{"formula": "BaO3", "sg": "Aea2", "xc": "HSE", "heat of formation [eV atom⁻¹]": -1.35}